BaBiTe2F (space group P21/m) / vdW-DF3-opt2 / formation energy: -1.65 eV per atom
HfPt6Sn (space group P4/mmm) / DFT-r2SCAN / formation energy: -0.78 eV per atom
SnTe8 (space group P3121) / r2SCAN+rVV10 / formation energy: 0.00 eV per atom
Cr2NiO7 (space group R-3) / r2SCAN+U+rVV10 / formation energy: -1.50 eV per atom
LiO4Re (space group Cmcm) / DFT-HSE06 / formation energy: -1.82 eV per atom [experiment: LiO4Re (phase not stated): formation enthalpy -1060.4 kJ/mol (298.15 K)]
Ag / DFT-r2SCAN / formation energy: 0.00 eV per atom
AlCaNdO4 (space group Cmmm) / DFT-HSE06 / formation energy: -3.27 eV per atom
Co3Ni2Pd (space group C2/m) / DFT-r2SCAN / formation energy: 0.04 eV per atom
CaFe2Ni3 (space group P6/mmm) / DFT-PBEsol / formation energy: 0.00 eV per atom
OsSiS (space group Pmn21) / r2SCAN+rVV10 / formation energy: -0.43 eV per atom
La5O12Sc3 (space group P-1) / DFT-HSE06 / formation energy: -3.57 eV per atom
Ba6O15Ti4 (space group P4/nmm) / r2SCAN+rVV10 / formation energy: -3.28 eV per atom
Ba6ClFe7O16 (space group I-42d) / r2SCAN+U+rVV10 / formation energy: -2.30 eV per atom
Mo2Se6W (space group Cmcm) / DFT-r2SCAN / formation energy: -0.71 eV per atom
S2Sc (space group C2/m) / DFT-r2SCAN / formation energy: -1.76 eV per atom
BMgO4Sc (space group Pmc21) / DFT-r2SCAN / formation energy: -3.21 eV per atom
BeCu4 (space group P21/m), spin polarisation off / DFT-r2SCAN / formation energy: -0.01 eV per atom
BeCN2 (space group Pnma) / DFT-r2SCAN / formation energy: -0.59 eV per atom
BiGaF8 (space group C2/m) / r2SCAN+rVV10 / formation energy: -2.34 eV per atom
CaCdHf2O6 (space group R-3) / DFT-r2SCAN / formation energy: -3.19 eV per atom
CaSc3O5 (space group Cmcm) / DFT-r2SCAN / formation energy: -3.57 eV per atom
CaMo3Se4 (space group P-1) / DFT-r2SCAN / formation energy: -0.97 eV per atom
BeGa2P2Se (space group Pmn21) / DFT-HSE06 / formation energy: -0.63 eV per atom
MoTaTe (space group P4/nmm) / optB86b-vdW / formation energy: -0.08 eV per atom
Al7As14Ga8Ge2Si (space group Fmm2) / DFT-r2SCAN / formation energy: -0.44 eV per atom
Ta2VC3 (space group P-3m1) / DFT-r2SCAN / formation energy: -0.61 eV per atom
B2Eu2O5 (space group P-1) / DFT-r2SCAN / formation energy: -2.96 eV per atom
Sr4AgTe5 (space group I4/m) / DFT-r2SCAN / formation energy: -1.52 eV per atom
C3N3ThZr5 (space group P21/m) / DFT-r2SCAN / formation energy: -1.43 eV per atom
Ag2O4SiZn (space group Pc) / r2SCAN+rVV10 / formation energy: -1.63 eV per atom
GaSe (space group C2/m) / vdW-DF-cx / formation energy: -0.54 eV per atom [experiment: GaSe (phase not stated): formation enthalpy -35 kcal/mol, or -0.759 eV/atom (298 K, combustion calorimetry)]
TaHS2 (space group P3m1) / r2SCAN+rVV10 / formation energy: -0.54 eV per atom